r2SCAN+U run on tetragonal Sr₂CuRuO₆ (I4/m) finished: magnetic moment = 0.10 μB per atom